Computed values

At the r2SCAN level, monoclinic magnesium cobalt nitride (Mg2CoN2) (C2/m, No. 12) shows a mean Bader basin volume (Mg) of 5.3 Å³, a mean Bader basin volume (Co) of 15.9 Å³ and a mean Bader basin volume (N) of 16.2 Å³.